Calculated properties

PBEsol ΔSCF on r2SCAN+rVV10 geometries predicts that an N atom (in C6H14NSi; bonded to 2 C and Si) of reacted SiH3(NiPr2) (split into C6H14NSi (on Ta) and 3 × H (on Ta)) on bare (110)-oriented tantalum surface (coverage 0.81 per nm²) (remark: not checked against measurements; other products may be lower) has a ΔBE(N 1s) vs. N bonded to 2 C and Si in SiH₃(NiPr₂)(g) (adsorbate-free surface work function added) of -1.22 eV.
PBEsol ΔSCF on r2SCAN+rVV10 geometries predicts that a Si atom (in SiH; bonded to H, and to 3 O of the surface) of the adsorbed product of the step O-H* + (O)2SiHCl* → (O)3SiH* + HCl (earlier: SiHCl3 binds at O-H and loses Cl as HCl, then the grafted group loses Cl as HCl to another O-H) on hydroxylated α-Al₂O₃(0001) surface with 15.3 bridging OH groups per nm² (coverage 0.73 per nm²) (remark: its lab check passed, but had no case like this; the product may have lower forms) has a Si 2p3/2 core ionization energy (relative to the vacuum level of the surface with no adsorbate, calibrated using one experimental peak) of 105.59 eV.
HISS predicts that an interstitial O2 molecule in amorphous In-Ga-Zn oxide (In:Ga:Zn = 2:1:3) (at a site beside a void where it rests at charge 0 as a triplet O2 molecule, with O bonded to no metal, and O bonded to Zn at 2.39 Å) (remark: a learned potential made the glass; not checked against measurements, and a related check on crystals missed; one site in one model; includes a lasting rearrangement of the glass) has a correlation energy U of 0.23 eV.
HSE06//r2SCAN+rVV10 predicts that the reaction HF(g) → HF(surface, split or whole) on fluorinated MgO(111) with a bridging-F density of 13.1 nm⁻² and a HF coverage of 6.6 nm⁻² (0.92 nm² cell) (remark: not checked against measurements; a rebuilt layer, which a real surface needn't reach) has an average reaction energy from zero to this coverage of -1.11 eV and a mean ΔE_rxn from 4.4 nm⁻² up to this coverage of -1.43 eV.
harmonic transition-state theory on rev-vdW-DF2 predicts that the reaction Si3H8* → SiH3SiH2* + SiH3* on Si-terminated tetragonal MoSi2(112) precovered with 8.1 Cl per nm² (1.24 nm² cell) (remark: this method missed its lab check on clean surfaces' barriers; the surface itself rearranges; the layer has a lower arrangement that the search missed; the layer rearranges into a higher form than its reference, and a lower one may exist; may include a further rebuilding of the surface; DFT didn't follow the whole path) has a log10(k_1/s⁻¹), forward step, T = 200 °C of -17.6, a log10(k_1/s⁻¹), forward step, T = 300 °C of -12.5 and a log10(k_1/s⁻¹), forward step, T = 400 °C of -8.9.
r2SCAN meta-GGA gives a defect-free single crystal of CsCl-type RuAl (pulled normal to (111) at 0 K with the lateral lattice held and no shear, in its smallest cell, which allows no slip, tension positive) a tensile stress at 18% strain of 32.2 GPa, a tensile stress at 21% strain of 32.9 GPa, a tensile stress at 24% strain of 33.3 GPa, a tensile stress at 27% strain of 33.2 GPa, a tensile stress at 30% strain of 33.3 GPa and a tensile stress at 30.75% strain of 33.3 GPa.
r2SCAN ΔSCF on r2SCAN+rVV10 geometries predicts that an N atom (bonded to N and O) of intact adsorbed N2O on bare (0001) face of beta-Si₃N₄ (coverage 0.67 per nm²) (remark: not checked against measurements; the surface is metastable, as it has a lower form; less sure, as electrons probably drifted into a level that the hole pulls down) has a core-level N 1s binding-energy shift (relative to N bonded to N and O in gaseous N2O) of -6.03 eV and a final-state (screening) part of the N 1s shift (relative to N bonded to N and O in gaseous N2O) of -3.96 eV.
r2SCAN meta-GGA predicts that an O atom (bonded to 2 In and 2 Zn; 3.12 Å from the defect) at an O vacancy (charge 0; the missing O was bonded to 2 In and 2 Zn; nearest metals In at 1.7 Å, In at 2.0 Å, Zn at 2.1 Å, Zn at 2.5 Å and In at 3.6 Å) in amorphous oxide of In and Zn in the atomic ratio 1:1 (remark: such values missed their lab check; a learned potential made the glass) has a nuclear quadrupole coupling constant C_Q of ¹⁷O of 1.95 MHz and a quadrupolar asymmetry parameter η_Q of 0.22.
PBEsol on HSE06 geometries gives Al on Hf's site next to Al on Hf's site in HfZrO4 (space group Pc) (polar orthorhombic phase, Hf and Zr in alternate (001) planes, charge -1, spin 1/2, about C1 symmetry) (remark: this charge is never the stable one) a total aluminum spin population of -0.01 electrons, a total hafnium spin population of 0.00 electrons, a total oxygen spin population of 1.01 electrons and a total zirconium spin population of -0.01 electrons.
r2SCAN meta-GGA predicts that substitutional rhenium on an nickel site in a-Ni₅₀Ta₅₀ (mean over sites) (remark: this method missed its lab check; a learned potential made the glass; only 2 sites gave a value; sites were chosen for an easy hop of the host's atom) has a vacancy-hop activation energy relative to Ni self-diffusion (migration barrier difference minus binding energy) of -0.29 eV.
r2SCAN+rVV10 on rescaled r2SCAN geometries predicts that interstitial P in Ni3Si (space group Pm-3m) (under 1 bar each of PH3 and H2, if no compound forms) (remark: not checked against measurements; the small cell strains the interstitial, raising its energy) has a log₁₀ c_eq (dissolved P atoms per host atom, T = 100 °C) of -37.1, a log₁₀ c_eq (dissolved P atoms per host atom, T = 400 °C) of -20.0 and a log₁₀ c_eq (dissolved P atoms per host atom, T = 800 °C) of -11.9.
ωB97M-V//ωB97X-D3(BJ) gives the gas-phase dissociative electron attachment e⁻ + PdF(acac) → Pd(acac)⁻ + F (acac: acetylacetonato) (remark: not checked against measurements) a thermochemical threshold at 0 K of 2.60 eV.
rev-vdW-DF2 gives Ni(CO)₃ on the Al-terminated (100) surface of NiAl (remark: some starts fell apart, so it may be short-lived) a nearest-neighbour Ni_ads–Al_surf distance of 2.49 Å, a shortest bond from adsorbate Ni to surface Ni of 2.72 Å, a nearest-neighbour C_ads–Al_surf distance of 2.07 Å, a max. Ni-C bond length (adsorbate) of 1.99 Å and a max. C-O bond length (adsorbate) of 1.17 Å.
RPBE ΔSCF on r2SCAN+rVV10 geometries predicts that a surface Ti atom (bonded to 5 N, and to N of the adsorbate; level with the adsorbate-free surface's top heavy atom; one of 2 alike) beside the adsorbed product of the step N2H4 → NHNH2* + H* (N2H4 dissociates at a bond to H) on pristine TiN (100) facet (coverage 0.86 per nm²) (remark: its lab check passed, but had no case like this; the program warned about the relaxation's electronic state; the product may have lower forms) has a Ti 2p3/2 relative binding energy (substrate line set to zero) of 0.22 eV.
r2SCAN+rVV10 predicts that the reaction SbH3(g) → SbH2* + H* (dissociative adsorption; SbH2 goes to the Sn atom and H to the Ge atom) at the two atoms of one dimer (bare Ge and bare Sn) on otherwise hydrogen-terminated Ge(001) 2x1 surface (2.56 nm² cell) (remark: not checked against measurements; one fragment hasn't reached its own site; other bonds change too) has a reaction energy with the separated reactants as the zero of energy, to the product of -1.59 eV.
r2SCAN meta-GGA gives Lu2Au2In (space group P4/mbm) (remark: not checked against measurements; the lattice has imaginary phonons at 295 K in one or more functionals) a closed hole pocket share of the Fermi surface area of 31 %, an open-sheet share of the Fermi surface area of 66 % and a contribution of closed electron sheets to the total Fermi surface area of 2 %.
r2SCAN+rVV10 gives a surface N atom (bonded to 5 Ta, and to Zr of the adsorbate; 0.6 Å below the adsorbate-free surface's top heavy atom) beside intact adsorbed ZrCl4 on clean c-TaN(100) with a distorted structure (coverage 0.65 per nm²) (remark: the thin slab distorts; the surface is metastable, as it has a lower form) a shortest N-Ta bond distance of 2.19 Å, a longest N–Ta bond length of 2.27 Å and a length of the N-Zr bond to the adsorbed species of 2.17 Å.
harmonic transition-state theory on optB88-vdW//rev-vdW-DF2 gives the reaction SiH3CH3* → CH3* + SiH3* on Si-terminated TaSi2(10-12) precovered with 7.9 Br per nm² (1.53 nm² cell) (remark: the same calculation in rev-vdW-DF2 missed its lab check on clean surfaces' barriers; the layer has a lower arrangement that the search missed; the surface itself rearranges; the layer rearranges into a higher form than its reference, and a lower one may exist; may include a further rebuilding of the surface) a log10 of the reactive sticking coefficient at 300 °C, neglecting site blocking by the layer of -36.8.
r2SCAN meta-GGA predicts that an O atom (bonded to 3 In and 1 Ga; 2.63 Å from the defect) at interstitial H (charge -1; as H on metal; nearest metals Ga at 1.7 Å, In at 2.2 Å, In at 2.8 Å, Ga at 2.9 Å and Ga at 3.1 Å) in amorphous In-Ga oxide (In:Ga = 2:1) (remark: such values missed their lab check; a learned potential made the glass; the structure isn't a minimum in HSE06; usually not the lowest form at this charge) has a nuclear quadrupole coupling constant C_Q of ¹⁷O of 2.94 MHz and a quadrupolar asymmetry parameter η_Q of 0.14.
ωB97M-V/C-PCM//B3LYP-D4 predicts that Zr-O bond breaking by HF(aq) in ZrO₂ modeled as a Zr(OH)₃-OZr(OH)₃ cluster (1 further explicit water, etchant at 1 mol/L, a path on which the metal first binds the new group) (remark: this method missed its lab check; rough, as its top isn't a saddle; the metal has fewer neighbors than in many solids, so may react far more easily than its film; the metal may hold too few waters; ωB97M-V's barriers on metals are below measured ones; forms with a further bridge, which can be much lower, were left out) has an overall free-energy barrier ΔG‡ (25 °C, largest climb from the reactants or any earlier minimum) of 65.1 kJ mol⁻¹ and a log10 of the pseudo-first-order Eyring rate constant per bond in s⁻¹ at 25 °C and 1 mol/L etchant of 1.4.
r2SCAN+rVV10 predicts that CH₄/H:4H-SiC(000-1), with each top-layer C bonded to a single H (coverage 1.02 per nm², intact) (remark: not checked against measurements) has an E_ads (negative for stable adsorption) of -0.11 eV.
rev-vdW-DF2 on r2SCAN+rVV10 geometries gives one Ga atom on a free-standing trigonal-prismatic (1H) WS₂ monolayer with two adjacent S top-bottom pairs missing (remark: not checked against measurements) a trans-sheet penetration energy barrier measured from the as-landed position of 2.27 eV.
ωB97X-D3(BJ) gives the transition state of the gas-phase ligand metathesis of MoI₄ with SiCl₄ yielding MoClI₃ and SiCl₃I (triplet path) an absolute value of the imaginary frequency of 42 1/cm, a Hirshfeld charge of the first reactant fragment of 0.14 e and an excess of spin-up over spin-down electrons on the first reactant's atoms of 1.93.
r2SCAN meta-GGA predicts that H interstitial in amorphous In-Ge-O (In:Ge = 5:1) (charge -1, as a hydroxyl whose O is bonded to In at 2.13 Å, In at 2.22 Å, with the next O 1.59 Å from H) (remark: a learned potential made the glass; this method's wavenumbers just missed their lab check) has a harmonic wavenumber of the O–H stretching mode of 3109 1/cm, a length of the O–H bond of 0.994 Å and a H Bader charge of 0.60 e.
r2SCAN meta-GGA predicts that vacancy-assisted Ti migration in niobium trialuminide (NbAl₃) (space group I4/mmm) (on Al's site, paired with a vacancy of Al) (remark: not checked against measurements) has a vacancy–solute binding energy, positive for attraction of 0.22 eV.
r2SCAN with a full core hole predicts that an O atom (of a hydroxyl; neighbours Ga at 1.90 Å (which has 5 O), Ga at 2.10 Å (6 O); H at 0.973 Å; 0.97 Å from the defect) at interstitial H (charge +1; as a hydroxyl; nearest metals Ga at 2.3 Å, Ga at 2.6 Å, Ga at 2.7 Å, Ga at 2.7 Å and Ga at 2.9 Å) in amorphous Ga₂O₃ (remark: such values missed their lab check; a learned potential made the glass) has an oxygen K-edge absorption threshold shift ΔE relative to the same atom in the absence of the defect of 1.90 eV and an O K-edge XAS centroid shift vs. the same atom in the defect-free structure of 0.54 eV.
r2SCAN+rVV10 predicts that a C atom (bonded to H, C and 2 Co, and to Ir of the surface) of intact adsorbed dicobalt hexacarbonyl tert-butylacetylene on Ir(111), with a quarter layer of O in fcc hollows (2×2) (coverage 0.98 per nm²) (remark: at best metastable, as a reacted form is lower) has a vertical position with respect to the top non-H surface atom prior to adsorption of 0.9 Å.
DD-r2SCAN gives a Fe_Sn center in rutile tin(IV) oxide (space group P4₂/mnm) (net spin 3 μB at charge +1 and 4 μB at charge 0) (remark: such barriers missed their lab check, and real ones can be far lower) a Marcus electron-capture barrier, q = +1 of 1.68 eV and a Marcus barrier for hole capture in charge state 0 of 0.00 eV.
HSE06 hybrid DFT predicts that the Lu_Hf–C_O pair in m-hafnium(IV) oxide (charge 0, spin 1/2, on the O site with 3 Hf at a mean 2.08 Å, about C1 symmetry, nucleus: Hf with 7 O at 2.05 to 2.22 Å, 3.07 Å from the atom with the most spin) (remark: the isotropic part lacks core polarization) has a Hf-177 isotropic HFCC of 10.7 MHz and a ¹⁷⁷Hf dipolar HFC A_dip (A∥ = A_iso + 2A_dip) of 0.84 MHz.
harmonic transition-state theory on r2SCAN+rVV10//rev-vdW-DF2 predicts that the reaction Cu(P(CH3)3)(Cp)* → Cu(P(CH3)3)* + (Cp)* on Al-terminated θ-CuAl2(001) precovered with 15.9 Al per nm² (1.83 nm² cell) (remark: the same calculation in rev-vdW-DF2 missed its lab check on clean surfaces' barriers; the saddle has no imaginary mode on a rigid slab; the saddle is mainly another motion than the bond's breaking; may be too fast, as any rise to the separated fragments isn't counted) has a log10 of the fraction of gas-phase collisions with the surface that lead to reaction at 300 °C of 0.0.
DFT-LDA gives tetragonal (P42/nmc) ZrO2 with Si on 3.12% of the cation sites and Ti on 3.12% of the cation sites (stress-free, one quasi-random Zr30SiTiO64 cell) (remark: not checked against measurements) a calculated bandgap (counting any defect levels) of 3.25 eV.
r2SCAN+rVV10 predicts that a surface Si atom (bonded to 2 Si, and to O of the adsorbate; 0.3 Å above the adsorbate-free surface's top heavy atom) beside intact adsorbed acetic acid on bare silicon (111) in the adatom and rest-atom (2×2) reconstruction (coverage 0.65 per nm²) (remark: the real surface's full reconstruction is left out; at best metastable, as a reacted form is lower; a bond of the surface opens) has a minimum Si–Si bond length of 2.41 Å, a largest bond length d(Si–Si) of 2.43 Å and a length of the Si-O bond to the adsorbed species of 1.66 Å.